Relaxed structures from a DFT study of Bi on In's site in In3AlAs4 (P-43m)

They can include metastable forms and reference structures, such as a clean host or a free molecule. Learned potentials proposed many of the starting structures, and made any amorphous part.

A periodic cell (Al6As24BiIn17, charge +2), relaxed in r2SCAN+rVV10:
48
Lattice="-5.9727 -5.9727 5.9727 -5.9727 5.9727 5.9727 -5.9727 0 -11.9455" pbc="T T T"
As -7.48 1.394 -7.357
In -8.924 -2.93 -6.009
Al -11.907 0.016 -5.994
Al -5.911 -0.002 -5.968
In -8.998 3.052 -5.932
As -10.432 -4.587 -4.58
As -7.365 -1.424 -4.564
As -10.514 1.428 -4.537
As -4.544 1.44 -4.525
Bi -11.945 -2.989 -2.988
In -8.903 0.028 -3.04
In -2.987 -0.007 -2.986
In -11.944 2.994 -2.989
In -5.969 2.989 -2.968
In -14.978 0.03 -2.933
As -10.438 -1.392 -1.395
As -4.536 -1.428 -1.434
As -13.372 1.431 -1.435
As -7.407 1.429 -1.426
As -10.509 4.527 -1.432
In -8.911 -3.048 0.032
Al -11.979 0.016 0.019
Al -5.979 -0.012 -0.014
Al -0.06 0.001 -0.007
In -8.949 2.984 0.008
As -13.371 -1.422 1.448
As -7.406 -1.425 1.423
As -10.492 1.405 1.413
As -4.591 1.436 1.439
As -7.408 4.544 1.435
In -3.023 -0.017 2.918
In -5.973 -2.986 2.963
In -8.953 -0.013 2.989
In -11.898 2.986 2.963
In -6.009 2.988 3.004
In -14.882 -0.015 3.065
As -7.4 -4.533 4.522
As -10.508 -1.426 4.549
As -4.543 -1.426 4.526
As -13.318 1.443 4.539
As -7.416 1.41 4.562
As -4.579 4.556 4.561
In -9.008 -3.052 5.94
Al -11.935 -0.015 5.989
In -8.968 2.985 5.965
As -7.48 -1.394 7.364
As -10.506 1.425 7.399
As -7.405 4.528 7.402

A periodic cell (Al6As24BiIn17), relaxed in r2SCAN+rVV10 with forces of up to 0.13 eV/Å left:
48
Lattice="-5.9727 -5.9727 5.9727 -5.9727 5.9727 5.9727 -5.9727 0 -11.9455" pbc="T T T"
As -7.499 1.278 -7.288
In -8.949 -2.991 -5.987
In -8.993 2.971 -5.968
Al -5.964 -0.053 -5.93
As -10.454 -4.663 -4.645
As -7.396 -1.471 -4.518
As -10.544 1.419 -4.539
As -4.548 1.418 -4.539
Bi -11.976 -2.997 -2.988
In -8.94 0.015 -3.009
In -3 -0.021 -2.996
In -11.956 2.987 -2.992
In -5.975 2.982 -2.997
As -4.543 -1.434 -1.415
As -13.375 1.424 -1.447
As -7.395 1.433 -1.439
As -10.52 4.535 -1.441
As -10.435 -1.329 -1.328
In -8.951 -3 0.024
Al -11.963 0.02 0.023
Al -5.981 -0.006 -0.005
In -8.975 2.967 -0.02
As -13.376 -1.461 1.409
As -7.404 -1.425 1.439
As -10.533 1.442 1.436
As -4.545 1.423 1.408
As -7.427 4.54 1.397
In -5.981 2.998 2.932
In -5.994 -2.996 2.981
In -14.911 -0.036 2.98
In -8.966 0.012 2.974
In -3.031 -0.038 2.969
In -11.942 2.967 3.028
As -7.418 -4.558 4.522
As -4.567 -1.459 4.544
As -10.537 -1.416 4.511
As -7.399 1.456 4.502
As -4.549 4.521 4.509
As -13.395 1.414 4.55
In -8.995 -2.996 5.922
Al -5.979 0.032 5.919
Al -5.994 5.93 5.922
Al -11.959 -0.007 5.965
In -8.957 2.972 5.969
As -7.504 -1.323 7.27
As -10.542 1.44 7.388
As -7.411 4.535 7.397
In -8.991 0.027 8.948

A periodic cell (Al6As24BiIn17, charge -2), relaxed in r2SCAN+rVV10 with forces of up to 0.10 eV/Å left:
48
Lattice="-5.9727 -5.9727 5.9727 -5.9727 5.9727 5.9727 -5.9727 0 -11.9455" pbc="T T T"
As -7.787 0.884 -6.84
In -9.031 -2.853 -5.986
In -8.89 3.014 -5.903
Al -5.929 -0.086 -5.733
As -10.474 -4.638 -4.635
As -10.542 1.493 -4.535
As -4.508 1.472 -4.47
As -7.42 -1.517 -4.379
Bi -12.543 -3.59 -3.091
In -14.823 0.031 -3.092
In -9.08 -0.019 -2.951
In -2.967 0.023 -2.946
In -11.985 2.961 -2.925
In -5.991 2.996 -2.939
As -16.351 -1.483 -1.549
As -10.711 -1.455 -1.526
As -4.548 -1.436 -1.418
As -7.46 1.42 -1.447
As -13.438 1.456 -1.361
As -10.547 4.555 -1.379
In -9.092 -2.867 -0.059
Al -11.897 0.035 -0.004
Al -6.038 -0.013 -0.043
In -8.964 2.993 0.007
As -4.602 1.474 1.264
As -7.415 -1.469 1.404
As -7.413 4.563 1.436
As -13.336 -1.375 1.475
As -10.527 1.469 1.46
In -2.73 0.257 2.64
In -8.954 -0.007 2.933
In -5.933 2.994 2.911
In -5.933 -2.952 3.02
In -14.943 0.006 3.022
In -11.98 2.907 3.103
As -4.414 -1.279 4.333
As -7.39 1.463 4.436
As -10.517 -1.387 4.53
As -7.341 -4.557 4.552
As -13.451 1.422 4.647
Al -5.873 0.1 5.816
In -8.889 -2.918 5.949
In -8.949 2.94 5.931
Al -11.955 0.003 5.991
As -7.292 -1.288 7.234
As -7.317 4.451 7.29
As -10.519 1.441 7.397
Al -11.84 -0.101 11.836

A periodic cell (Al6As24BiIn17, charge -2, atomic moments summing to 1.1 μB), relaxed in r2SCAN+rVV10 with forces of up to 0.18 eV/Å left:
48
Lattice="-5.9727 -5.9727 5.9727 -5.9727 5.9727 5.9727 -5.9727 0 -11.9455" pbc="T T T"
As -7.96 0.653 -6.675
In -8.853 3.086 -6.084
In -9.02 -2.953 -5.97
Al -5.872 -0.149 -5.849
As -13.234 -1.359 -4.639
As -10.502 1.544 -4.595
As -4.508 1.463 -4.559
As -13.305 4.541 -4.597
As -10.628 -4.441 -4.509
As -7.362 -1.558 -4.432
In -9.008 -0.003 -3.055
In -2.987 0.003 -3.012
In -11.968 2.959 -2.962
Bi -12.689 -3.369 -2.552
As -10.62 -1.426 -1.547
As -7.395 1.402 -1.476
As -10.474 4.524 -1.459
As -4.53 -1.441 -1.445
As -13.416 1.435 -1.411
In -9.016 -2.894 -0.096
Al -17.854 0.044 -0.033
Al -11.893 0.025 -0.038
Al -5.95 0.017 -0.032
In -8.914 2.978 -0.041
As -13.336 -1.372 1.429
As -7.384 -1.441 1.378
As -10.489 1.458 1.414
As -4.514 1.489 1.35
As -7.386 4.547 1.409
In -8.928 0.006 2.926
In -14.991 0.052 2.893
In -2.881 0.079 2.866
In -5.931 3.015 2.95
In -11.948 -2.982 2.971
In -5.99 -3.014 2.972
In -11.954 2.874 3.085
As -4.529 -1.408 4.408
As -7.423 -4.55 4.53
As -10.506 -1.397 4.499
As -7.385 1.469 4.465
As -13.44 1.372 4.588
Al -5.9 0.079 5.869
In -8.92 2.998 5.947
In -8.89 -2.881 5.951
Al -11.936 0.001 5.961
As -10.501 1.447 7.361
In -8.871 -0.001 8.844
As -10.484 -1.362 10.435

A periodic cell (Al6As24BiIn17, charge -4), relaxed in r2SCAN+rVV10 with forces of up to 0.18 eV/Å left:
48
Lattice="-5.9727 -5.9727 5.9727 -5.9727 5.9727 5.9727 -5.9727 0 -11.9455" pbc="T T T"
In -8.884 -0.009 -8.843
As -7.184 1.418 -7.451
As -10.462 4.507 -7.368
As -10.476 -1.471 -7.337
In -8.83 2.883 -6.047
In -9.04 -3.15 -5.862
Al -6.015 -0.091 -5.908
Al -11.862 5.926 -5.923
As -7.476 -1.493 -4.493
As -4.556 1.318 -4.459
As -10.425 1.454 -4.504
As -13.382 4.524 -4.528
As -10.628 -4.578 -4.362
Bi -12.781 -2.373 -3.652
In -11.924 2.998 -2.97
In -5.995 -2.974 -2.941
In -14.656 -0.214 -2.903
In -9.071 -0.139 -2.87
In -2.95 -0.059 -2.903
In -5.962 2.968 -2.944
As -10.67 -1.599 -1.42
As -7.406 1.342 -1.428
As -13.308 1.439 -1.356
As -4.516 -1.501 -1.343
As -10.469 4.487 -1.348
In -9.05 -3.017 0.04
Al -6.005 -0.071 0.045
Al -11.841 -0.031 0.046
In -8.918 2.9 0.044
As -7.402 4.633 1.325
As -13.331 -1.477 1.43
As -4.541 1.302 1.442
As -7.477 -1.436 1.463
As -10.483 1.415 1.539
In -5.828 3.173 2.762
In -5.975 -2.947 2.984
In -14.927 -0.066 2.966
In -8.915 -0.001 3.146
As -7.25 1.689 4.31
As -7.325 -4.593 4.554
As -10.475 -1.549 4.642
As -13.391 1.421 4.559
Al -5.853 0.208 5.832
Al -11.869 0.063 5.951
In -8.889 2.838 6.03
In -8.733 -3.111 6.222
As -8.015 -0.424 6.426
As -10.485 1.392 7.552

A periodic cell (Al6As24BiIn17, charge -3, atomic moments summing to 0.6 μB), relaxed in r2SCAN+rVV10 with forces of up to 0.24 eV/Å left:
48
Lattice="-5.9727 -5.9727 5.9727 -5.9727 5.9727 5.9727 -5.9727 0 -11.9455" pbc="T T T"
In -8.883 -0.002 -8.868
As -7.219 1.405 -7.417
As -10.421 4.477 -7.403
As -10.477 -1.447 -7.345
Al -11.82 0.191 -6.043
In -8.829 2.885 -5.997
In -9.005 -3.103 -5.895
Al -5.991 -0.076 -5.892
As -7.462 -1.477 -4.487
As -4.553 1.351 -4.466
As -10.415 1.451 -4.475
As -13.356 4.539 -4.548
As -10.604 -4.561 -4.432
Bi -12.759 -2.59 -3.666
In -11.928 2.999 -2.979
In -5.99 -2.979 -2.947
In -14.76 -0.062 -2.916
In -2.959 -0.058 -2.941
In -5.964 2.989 -2.947
In -9.051 -0.137 -2.844
As -10.666 -1.604 -1.426
As -4.516 -1.487 -1.368
As -13.291 1.433 -1.353
As -7.396 1.36 -1.43
As -10.487 4.497 -1.356
In -9.038 -2.996 0.042
Al -6.003 -0.067 0.029
Al -17.815 -0.048 -0.003
In -8.922 2.91 0.029
Al -11.834 -0.049 0.055
As -7.394 4.602 1.337
As -4.551 1.294 1.438
As -13.355 -1.442 1.456
As -7.469 -1.424 1.456
As -10.484 1.422 1.525
In -5.867 3.105 2.797
In -5.983 -2.92 2.991
In -14.939 -0.019 3.012
In -8.936 -0.003 3.119
As -7.267 1.617 4.372
As -7.317 -4.613 4.508
As -10.454 -1.552 4.64
As -13.377 1.435 4.579
Al -11.867 0.035 5.952
In -8.897 2.882 6.013
In -8.752 -3.169 6.181
As -8.01 -0.492 6.576
As -10.517 1.445 7.513

A periodic cell (Al6As24BiIn17, charge -1, atomic moments summing to 0.5 μB), relaxed in r2SCAN+rVV10:
48
Lattice="-5.9727 -5.9727 5.9727 -5.9727 5.9727 5.9727 -5.9727 0 -11.9455" pbc="T T T"
In -8.925 -0.058 -8.956
As -7.381 1.28 -7.339
In -8.928 2.921 -6.016
In -9.014 -3.05 -5.948
Al -6.019 -0.118 -5.905
As -10.571 -4.669 -4.608
As -10.52 1.418 -4.556
As -7.45 -1.519 -4.482
As -4.58 1.384 -4.532
Bi -11.972 -2.698 -2.973
In -8.959 0.003 -2.982
In -2.994 -0.022 -2.996
In -11.954 2.968 -2.995
In -6.002 -2.992 -2.891
As -4.54 -1.429 -1.405
As -13.394 1.42 -1.438
As -7.384 1.438 -1.433
As -10.538 4.505 -1.412
As -10.391 -1.222 -1.18
Al -5.97 0.001 0
In -8.976 2.95 -0.006
In -8.967 -3.024 0.051
Al -11.987 0.07 0.09
As -13.403 -1.457 1.418
As -7.402 -1.427 1.439
As -4.497 1.389 1.407
As -7.423 4.54 1.387
As -10.548 1.486 1.499
In -5.952 2.986 2.874
In -11.953 -2.981 2.972
In -5.983 -2.983 2.98
In -14.99 -0.05 2.959
In -8.969 0.01 2.974
As -7.392 1.493 4.447
As -7.384 -4.587 4.515
As -4.54 -1.455 4.535
As -10.535 -1.425 4.515
As -13.439 1.389 4.544
As -4.512 4.463 4.47
In -8.97 -3.021 5.901
Al -5.959 0.074 5.858
Al -5.946 5.865 5.896
Al -11.972 -0.001 5.955
In -8.961 2.95 5.956
As -7.538 -1.227 7.137
As -10.553 1.437 7.385
As -7.398 4.502 7.366
In -8.976 0.003 8.93

A periodic cell (Al6As24BiIn17, charge +1, atomic moments summing to 0.5 μB), relaxed in r2SCAN+rVV10:
48
Lattice="-5.9727 -5.9727 5.9727 -5.9727 5.9727 5.9727 -5.9727 0 -11.9455" pbc="T T T"
As -7.486 1.343 -7.32
In -8.928 -2.953 -5.999
Al -5.93 -0.022 -5.948
In -8.987 3.023 -5.946
As -10.43 -4.629 -4.623
As -7.378 -1.437 -4.538
As -10.519 1.43 -4.536
As -4.535 1.434 -4.532
Bi -11.945 -2.994 -2.985
In -8.917 0.032 -3.018
In -2.984 -0.007 -2.987
In -11.942 2.993 -2.986
In -5.963 2.982 -2.978
As -10.428 -1.352 -1.354
As -4.533 -1.426 -1.423
As -13.365 1.431 -1.437
As -7.395 1.435 -1.425
As -10.506 4.536 -1.434
In -8.919 -3.013 0.033
Al -11.962 0.026 0.029
Al -5.973 -0.006 -0.006
In -8.954 2.982 0
As -13.36 -1.439 1.434
As -7.395 -1.419 1.439
As -10.507 1.433 1.431
As -4.56 1.434 1.426
As -7.409 4.545 1.424
In -3.024 -0.023 2.949
In -5.977 -2.989 2.978
In -14.889 -0.022 3.021
In -8.957 0.002 2.987
In -11.921 2.986 2.999
In -5.992 2.985 2.974
As -7.405 -4.538 4.531
As -10.521 -1.418 4.533
As -4.552 -1.438 4.54
As -13.353 1.432 4.547
As -7.406 1.432 4.541
As -4.564 4.537 4.538
In -8.996 -3.012 5.937
Al -5.952 0.026 5.945
Al -6.012 5.951 5.949
Al -11.943 -0.007 5.981
In -8.96 2.981 5.971
As -7.487 -1.354 7.329
As -10.518 1.435 7.399
As -7.407 4.533 7.406
In -8.996 0.032 8.991

A periodic cell (Al6As24BiIn17, charge -1, atomic moments summing to 0.5 μB), relaxed in r2SCAN+rVV10:
48
Lattice="-5.9727 -5.9727 5.9727 -5.9727 5.9727 5.9727 -5.9727 0 -11.9455" pbc="T T T"
In -8.948 -0.016 -8.958
As -7.517 1.175 -7.122
In -8.958 -2.935 -5.984
In -8.934 3.009 -5.946
Al -5.947 -0.102 -5.822
As -10.342 -4.736 -4.69
As -13.353 4.548 -4.558
As -4.509 1.416 -4.512
As -10.513 1.47 -4.548
As -7.425 -1.483 -4.433
Bi -12.29 -3.366 -3.267
In -2.967 -0.009 -2.953
In -11.955 2.981 -2.986
In -5.969 2.953 -2.979
In -9.048 -0.028 -2.947
As -10.677 -1.484 -1.508
As -4.549 -1.434 -1.416
As -7.425 1.408 -1.437
As -13.375 1.458 -1.413
As -10.527 4.526 -1.403
In -9.058 -2.919 -0.044
Al -11.917 0.01 -0.008
Al -5.975 0.007 -0.003
In -8.957 2.97 0.005
As -13.328 -1.435 1.442
As -7.442 -1.415 1.402
As -10.53 1.446 1.445
As -4.489 1.428 1.387
As -7.409 4.563 1.406
In -5.941 2.996 2.885
In -6.024 -2.976 2.961
In -14.882 -0.057 3.037
In -8.979 0.005 2.982
In -11.962 2.938 3.05
As -7.404 1.511 4.445
As -10.538 -1.427 4.534
As -4.59 -1.429 4.516
As -7.381 -4.543 4.557
As -13.416 1.434 4.604
Al -5.96 0.138 5.871
Al -5.928 5.913 5.907
In -8.906 -2.922 5.977
Al -11.948 0.013 5.973
In -8.941 2.991 5.968
As -7.453 -1.161 7.239
As -10.536 1.471 7.391
In -8.965 0.076 8.948
As -10.473 -1.474 10.44

A periodic cell (Al12As48BiIn35, charge +2), relaxed in r2SCAN+rVV10:
96
Lattice="5.9727 11.9455 5.9727 5.9727 5.9727 -11.9455 -5.9727 11.9455 -5.9727" pbc="T T T"
In 3.034 17.879 -14.869
As 4.536 13.359 -13.369
As 1.425 16.467 -13.374
As 4.548 25.321 -13.362
In 3.001 14.93 -11.932
Al 0.052 17.891 -11.918
In 3.038 20.845 -11.899
As 4.463 10.567 -10.57
As 1.423 13.376 -10.523
As -1.438 16.498 -10.531
As 4.549 16.495 -10.516
As 1.428 19.346 -10.498
As 4.546 22.471 -10.511
As 7.397 25.31 -10.519
Bi 5.976 8.965 -8.956
In 0.001 14.945 -8.958
In 5.976 14.949 -8.957
In 5.973 20.895 -8.961
In 5.97 26.851 -8.959
In 2.938 11.989 -8.898
In 2.998 17.913 -8.948
In 0.005 20.906 -8.935
In 2.982 23.883 -8.949
As 4.466 7.35 -7.351
As 1.389 10.517 -7.399
As -1.437 13.369 -7.409
As 4.547 13.392 -7.4
As 1.431 16.492 -7.4
As 7.403 16.496 -7.4
As 4.544 19.351 -7.4
As 1.431 22.463 -7.391
As 7.399 22.471 -7.407
As 4.545 25.309 -7.399
As 7.483 10.57 -7.347
Al -0.012 11.957 -5.956
In 2.98 14.94 -5.962
In 8.946 14.927 -5.985
In -2.941 14.991 -6.011
Al 0.021 17.93 -5.973
Al 5.956 17.906 -5.983
Al 11.895 17.886 -5.999
In 8.908 20.843 -6.019
In 2.985 20.901 -5.972
Al 5.966 23.88 -5.968
In 2.989 26.865 -5.978
In 2.94 9.019 -5.927
Al 5.926 11.969 -5.944
As -4.471 13.321 -4.594
As 7.41 13.36 -4.551
As 1.425 7.39 -4.544
As -1.436 10.506 -4.548
As 4.549 10.516 -4.523
As 1.432 13.37 -4.545
As -1.391 16.489 -4.543
As 4.544 16.488 -4.543
As 10.518 16.467 -4.543
As 7.365 19.345 -4.543
As 1.435 19.353 -4.534
As 4.536 22.464 -4.546
In 3 5.986 -2.983
In 0.006 8.957 -2.976
In 2.985 11.957 -2.974
In 0.032 14.934 -2.981
In 5.966 14.924 -2.997
In 2.987 17.916 -2.989
In 8.91 17.874 -3.043
In -2.936 17.962 -3.044
In -0.001 20.909 -2.985
In 5.939 20.903 -2.987
In 2.976 23.891 -2.997
As 1.425 4.541 -1.449
As 4.55 7.4 -1.42
As 1.435 10.513 -1.426
As -1.39 13.372 -1.425
As 4.552 13.375 -1.427
As 1.44 16.492 -1.424
As 7.401 16.478 -1.426
As 4.538 19.342 -1.426
As 1.435 22.469 -1.417
Al 0.049 5.996 -0.025
In 3.001 8.969 -0.003
Al 0.023 11.935 0.013
Al 5.973 11.943 -0.001
In 2.992 14.929 -0.004
Al 0.006 17.906 -0.004
Al 5.969 17.915 -0.009
In 2.979 20.89 0.001
As 1.428 7.419 1.428
As 4.551 10.52 1.431
As 1.437 13.378 1.429
As 7.401 13.373 1.422
As 4.548 16.49 1.42
In 2.981 11.937 2.974
In 5.971 14.93 2.963
In 2.989 17.91 2.972
As 4.547 13.373 4.526

A periodic cell (Al12As48BiIn35), relaxed in r2SCAN+rVV10:
96
Lattice="5.9727 11.9455 5.9727 5.9727 5.9727 -11.9455 -5.9727 11.9455 -5.9727" pbc="T T T"
As 1.423 16.485 -13.373
As 4.542 19.345 -13.374
In 2.984 14.93 -11.942
Al 0.003 17.868 -11.895
Al 5.97 17.915 -11.942
In 3.005 20.896 -11.916
As 4.451 10.629 -10.633
As 1.415 13.377 -10.527
As -1.436 16.457 -10.486
As 4.543 16.489 -10.515
As 1.426 19.341 -10.508
As 7.394 19.341 -10.512
As 4.554 22.467 -10.506
Bi 5.966 8.955 -8.957
In -2.981 11.942 -8.963
In 2.966 11.974 -8.952
In 0.009 14.918 -8.951
In 5.972 14.933 -8.957
In 2.988 17.915 -8.953
In -0.001 20.902 -8.952
In 5.969 20.902 -8.958
In 2.986 23.89 -8.956
In 8.954 23.887 -8.959
In 5.971 26.87 -8.959
As 1.435 10.511 -7.401
As -1.407 13.358 -7.41
As 4.546 13.377 -7.393
As 1.429 16.484 -7.399
As 7.402 16.486 -7.399
As 4.548 19.341 -7.399
As 1.429 22.459 -7.399
As 7.388 22.461 -7.41
As 4.541 25.318 -7.399
As 4.445 7.268 -7.276
As 7.494 10.633 -7.286
Al -0.009 5.971 -5.962
Al 0.008 11.939 -5.972
In -2.961 14.929 -6.003
In 2.988 14.935 -5.966
In 8.959 14.927 -5.972
Al 0.001 17.909 -5.977
Al 5.974 17.912 -5.97
In 2.99 20.9 -5.977
In 8.938 20.892 -6.001
Al 5.967 23.884 -5.974
In 2.982 26.868 -5.967
In 2.962 8.956 -5.937
Al 5.971 11.986 -5.926
As -4.453 13.25 -4.663
As -1.414 10.504 -4.557
As 1.433 19.333 -4.559
As 1.41 7.391 -4.522
As 4.545 10.518 -4.538
As 1.43 13.371 -4.544
As 7.401 13.403 -4.51
As -1.429 16.485 -4.545
As 4.547 16.489 -4.538
As 10.52 16.485 -4.545
As 7.401 19.342 -4.541
As 4.546 22.454 -4.545
In 2.985 5.969 -2.983
In -0.004 8.965 -2.987
In -2.963 11.913 -2.982
In 2.98 11.942 -2.981
In 0.001 14.928 -2.986
In 5.954 14.935 -2.959
In -2.962 17.949 -2.993
In 2.983 17.914 -2.987
In 8.929 17.879 -2.987
In 0.007 20.89 -3.012
In 5.971 20.899 -2.983
As 1.435 22.432 -1.463
As 1.423 4.541 -1.427
As -1.441 7.421 -1.448
As 4.542 7.397 -1.425
As 1.422 10.517 -1.425
As 4.532 13.364 -1.418
As 1.426 16.486 -1.428
As 7.38 16.477 -1.406
As 4.543 19.338 -1.43
As -1.41 19.36 -1.425
Al 0.001 6.01 -0.039
In 2.985 8.961 -0.002
Al 5.971 11.939 0
In 2.977 14.925 0.005
Al 0.004 17.916 0.001
In 2.987 20.898 -0.005
Al -0.002 23.841 -0.047
As 1.426 7.405 1.425
As 4.544 10.514 1.425
As 7.397 13.364 1.431
As 4.536 16.483 1.431
As 1.429 19.346 1.428
In 2.983 11.938 2.982
In 5.97 14.927 2.983
As 4.544 13.365 4.537

A periodic cell (Al12As48BiIn35, charge +1, atomic moments summing to 0.5 μB), relaxed in r2SCAN+rVV10:
96
Lattice="5.9727 11.9455 5.9727 5.9727 5.9727 -11.9455 -5.9727 11.9455 -5.9727" pbc="T T T"
As 1.423 16.477 -13.375
In 2.992 14.931 -11.94
Al 0.024 17.88 -11.909
In 3.024 20.872 -11.907
As 4.452 10.602 -10.605
As 1.42 13.38 -10.526
As -1.437 16.477 -10.51
As 4.544 16.492 -10.517
As 1.425 19.344 -10.506
As 4.552 22.47 -10.508
Bi 5.972 8.958 -8.96
In 0.003 14.931 -8.957
In 5.974 14.941 -8.958
In 2.992 17.916 -8.952
In 5.972 20.898 -8.96
In 2.985 23.888 -8.953
In 5.971 26.861 -8.96
In 2.95 11.983 -8.926
In 0.002 20.905 -8.946
As 1.411 10.515 -7.401
As -1.422 13.363 -7.411
As 4.546 13.384 -7.398
As 1.431 16.487 -7.403
As 7.403 16.492 -7.4
As 4.546 19.346 -7.4
As 1.43 22.462 -7.396
As 7.393 22.467 -7.41
As 4.545 25.314 -7.398
As 4.45 7.309 -7.312
As 7.493 10.603 -7.314
Al -0.002 11.948 -5.965
In 2.984 14.938 -5.966
In 8.954 14.929 -5.978
In -2.949 14.962 -6.011
Al 0.011 17.919 -5.979
Al 5.965 17.91 -5.977
In 2.987 20.901 -5.974
In 8.922 20.869 -6.011
Al 5.969 23.883 -5.971
In 2.986 26.867 -5.974
In 2.95 8.99 -5.934
Al 5.949 11.976 -5.937
As -1.424 10.504 -4.554
As -4.453 13.281 -4.635
As 1.419 7.392 -4.534
As 4.546 10.517 -4.532
As 1.43 13.372 -4.544
As 7.405 13.381 -4.532
As -1.411 16.488 -4.545
As 4.545 16.489 -4.542
As 10.52 16.478 -4.544
As 1.433 19.342 -4.549
As 7.384 19.344 -4.543
As 4.542 22.461 -4.547
In 2.992 5.977 -2.984
In 0 8.96 -2.983
In -2.95 11.907 -2.955
In 2.982 11.95 -2.978
In 0.015 14.932 -2.983
In 5.962 14.93 -2.98
In 2.986 17.917 -2.989
In 8.92 17.877 -3.017
In -2.948 17.957 -3.019
In 0.005 20.9 -2.999
In 5.955 20.902 -2.987
In 2.984 23.89 -2.996
As 1.423 4.542 -1.438
As -1.437 7.404 -1.437
As 4.545 7.399 -1.425
As 1.428 10.514 -1.428
As -1.412 13.372 -1.427
As 4.542 13.37 -1.424
As 1.434 16.489 -1.426
As 7.392 16.478 -1.417
As 4.542 19.341 -1.428
As -1.416 19.356 -1.422
As 1.436 22.45 -1.44
Al 0.024 6.003 -0.032
In 2.993 8.965 -0.004
Al 0.009 11.937 0.006
Al 5.971 11.941 0
In 2.987 14.928 0.001
Al 0.005 17.911 -0.002
Al 5.968 17.916 0
In 2.982 20.894 -0.002
As 1.427 7.411 1.427
As 4.547 10.517 1.428
As 1.428 13.373 1.428
As 7.399 13.37 1.425
As 4.544 16.489 1.425
As 1.427 19.341 1.426
In 2.982 11.94 2.978
In 5.971 14.929 2.973
In 2.985 17.913 2.979
As 4.546 13.37 4.533
Al 5.949 11.905 5.935

A periodic cell (Al6As24BiIn17, charge +2), relaxed in HSE06:
48
Lattice="-5.9727 -5.9727 5.9727 -5.9727 5.9727 5.9727 -5.9727 0 -11.9455" pbc="T T T"
As -7.474 1.4 -7.366
In -8.916 -2.93 -6.012
Al -11.907 0.024 -6
Al -5.91 -0.003 -5.961
In -9.001 3.048 -5.933
As -10.442 -4.575 -4.578
As -7.37 -1.423 -4.558
As -10.513 1.429 -4.533
As -4.536 1.441 -4.527
Bi -11.945 -2.985 -2.986
In -8.903 0.03 -3.036
In -2.983 -0.01 -2.986
In -11.941 3 -2.988
In -5.967 2.985 -2.969
In -14.98 0.031 -2.936
As -10.445 -1.396 -1.395
As -4.535 -1.429 -1.437
As -13.371 1.431 -1.44
As -7.406 1.43 -1.428
As -10.505 4.532 -1.43
In -8.905 -3.048 0.034
Al -11.98 0.025 0.027
Al -5.979 -0.013 -0.015
Al -0.061 -0.005 -0.011
In -8.947 2.983 0.008
As -13.372 -1.429 1.443
As -7.403 -1.429 1.425
As -10.492 1.414 1.421
As -4.584 1.436 1.437
As -7.407 4.541 1.436
In -3.031 -0.024 2.921
In -5.973 -2.989 2.966
In -8.956 -0.019 2.988
In -11.906 2.985 2.969
In -6.006 2.985 3.001
In -14.883 -0.023 3.056
As -7.403 -4.529 4.528
As -10.512 -1.427 4.548
As -4.543 -1.431 4.532
As -13.329 1.437 4.537
As -7.421 1.415 4.554
As -4.573 4.552 4.558
In -9.012 -3.05 5.937
Al -11.937 -0.013 5.99
In -8.968 2.985 5.963
As -7.471 -1.398 7.366
As -10.505 1.43 7.4
As -7.41 4.531 7.406

A periodic cell (Al6As24BiIn17, charge +1, net moment 1 μB), relaxed in HSE06:
48
Lattice="-5.9727 -5.9727 5.9727 -5.9727 5.9727 5.9727 -5.9727 0 -11.9455" pbc="T T T"
As -7.486 1.343 -7.32
In -8.928 -2.953 -5.999
Al -5.93 -0.022 -5.948
In -8.987 3.023 -5.946
As -10.43 -4.629 -4.623
As -7.378 -1.437 -4.538
As -10.519 1.43 -4.536
As -4.535 1.434 -4.532
Bi -11.945 -2.994 -2.985
In -8.917 0.032 -3.018
In -2.984 -0.007 -2.987
In -11.942 2.993 -2.986
In -5.963 2.982 -2.978
As -10.428 -1.352 -1.354
As -4.533 -1.426 -1.423
As -13.365 1.431 -1.437
As -7.395 1.435 -1.425
As -10.506 4.536 -1.434
In -8.919 -3.013 0.033
Al -11.962 0.026 0.029
Al -5.973 -0.006 -0.006
In -8.954 2.982 0
As -13.36 -1.439 1.434
As -7.395 -1.419 1.439
As -10.507 1.433 1.431
As -4.56 1.434 1.426
As -7.409 4.545 1.424
In -3.024 -0.023 2.949
In -5.977 -2.989 2.978
In -14.889 -0.022 3.021
In -8.957 0.002 2.987
In -11.921 2.986 2.999
In -5.992 2.985 2.974
As -7.405 -4.538 4.531
As -10.521 -1.418 4.533
As -4.552 -1.438 4.54
As -13.353 1.432 4.547
As -7.406 1.432 4.541
As -4.564 4.537 4.538
In -8.996 -3.012 5.937
Al -5.952 0.026 5.945
Al -6.012 5.951 5.949
Al -11.943 -0.007 5.981
In -8.96 2.981 5.971
As -7.487 -1.354 7.329
As -10.518 1.435 7.399
As -7.407 4.533 7.406
In -8.996 0.032 8.991

A periodic cell (Al6As24BiIn17), relaxed in HSE06:
48
Lattice="-5.9727 -5.9727 5.9727 -5.9727 5.9727 5.9727 -5.9727 0 -11.9455" pbc="T T T"
As -7.51 1.283 -7.293
In -8.947 -2.991 -5.999
In -8.994 2.975 -5.964
Al -5.977 -0.053 -5.932
As -10.439 -4.666 -4.651
As -7.409 -1.472 -4.515
As -10.543 1.424 -4.538
As -4.549 1.414 -4.541
Bi -11.969 -2.997 -2.987
In -8.943 0.019 -3.005
In -2.997 -0.023 -2.995
In -11.956 2.986 -2.991
In -5.977 -2.999 -2.946
As -4.544 -1.434 -1.42
As -13.373 1.422 -1.45
As -7.394 1.438 -1.442
As -10.524 4.53 -1.435
As -10.427 -1.325 -1.322
In -8.949 -2.998 0.03
Al -11.954 0.029 0.029
Al -5.979 -0.003 -0.005
In -8.972 2.968 -0.017
As -13.373 -1.458 1.41
As -7.4 -1.425 1.441
As -4.536 1.421 1.41
As -10.527 1.452 1.448
As -7.422 4.537 1.403
In -5.98 2.987 2.931
In -11.944 -2.991 2.971
In -5.994 -2.995 2.982
In -14.915 -0.045 2.984
In -8.965 0.006 2.975
In -3.026 -0.05 2.968
As -7.417 -4.559 4.523
As -4.571 -1.457 4.542
As -10.539 -1.419 4.51
As -13.4 1.417 4.546
As -7.407 1.459 4.501
As -4.549 4.512 4.503
In -8.993 -2.994 5.918
Al -5.985 0.035 5.92
Al -5.987 5.928 5.922
Al -11.962 -0.004 5.963
In -8.962 2.972 5.967
As -7.513 -1.32 7.268
As -10.542 1.441 7.391
As -7.41 4.53 7.391
In -8.993 0.024 8.949
